{"compound": "Pd2CoCuO4", "space_group": "P2/m, monoclinic", "method": "r²SCAN", "remark": "doubtful: the reference from which the result counts may be unsound", "energy of mixing ΔE_mix (reference states: PdCoO2 and PdCuO2, both in space group R-3m) [meV/atom]": -18.80}
{"compound": "Pd4Co3CuO8", "space_group": "R-3m, rhombohedral", "method": "r²SCAN", "remark": "doubtful: the reference from which the result counts may be unsound", "energy of mixing ΔE_mix (reference states: PdCoO2 and PdCuO2, both in space group R-3m) [meV/atom]": -9.132}